Simulation summary

At the GGA-PBE level, Co3Fe3P4 (space group Pmm2, no. 25) shows a ΔEf of -0.45 eV atom⁻¹.

At the rev-vdW-DF2 level, SnGeSSe (space group P21/m, no. 11) shows a ΔEf of -0.43 eV atom⁻¹.

According to GGA-PBE, Sb substituting for S (Sb_S) (next to 2 Cd and 2 Hg) in Cd2HgS3 (space group Cm, no. 8) (1 in 15) has an a of 7.351 Å, a cell parameter along the b axis of 12.64 Å, a c-axis length of 4.217 Å, a ⟨d⟩ from the doped site to its 4 NNs of 2.743 Å and an atomic volume change ΔΩ/Ω0 of 2.111 %.

At the LDA (VWN) level, LaAu (space group Cmcm, no. 63) (under -0.5% of biaxial strain in the (001) plane) shows a density of states N(E) averaged over approximately EF ± 0.4 eV of 0.825 states/eV per atom.

According to TPSS, ordered Cs0.5Rb0.5O (space group Imm2, no. 44) has a harmonic mean of the directional hole effective masses of 1.956 m0.

According to LDA, the (11-20) Sn2GePb surface (space group P3m1, no. 156) (6.9 Å film) (remark: doubtful: it includes the strain energy of another functional's geometry) has a surface energy σ of 0.52 J/m².

At the r²SCAN level, the (10-10) facet of Al2S3 (aluminum sulfide) (space group R-3c, no. 167) (5.2 Å film) shows an E_vac − E_VBM of 6.99 eV.

At the PBE0 level, w-BN (space group P63mc) shows a calculated widest gap in the density of states around EF of 7.324 eV and a calculated E_LUMO − E_HOMO of 7.324 eV. Experimentally, BN (hexagonal, P63/mmc) has a band gap of 6.4 eV (approximate).

According to r²SCAN, a neutral Cs-on-Rb antisite in CsRbKCrF6 (space group F-43m) (40-atom cell) has a mean outward displacement of first-shell atoms from the defect site of 0.041 Å and a maximum host-atom displacement Δr_max of 0.043 Å.

At the HSE06@PBE level, RbO (space group Immm, no. 71) shows a calculated band gap of 3.57 eV.

At the MACE-MPA-0 (machine-learned potential) level, S substituting for C in LaB4C2 (space group Amm2) (1 in 8) shows a substitutional energy of 2.12 eV.

At the GGA-PBE level, Ir substituting for Pt (Ir_Pt) (next to 3 Co and 9 Pt) in CoPt3Cu2 (space group P3m1, no. 156) (8.33% Ir) shows a density of states N(E) averaged over approximately EF ± 0.4 eV of 0.761 states/eV per atom, a spin polarization P close to the Fermi level of -28.04 %, a cell spin magnetic moment of 8.773 μ_B and a largest local spin magnetic moment μ_spin of 1.917 μ_B.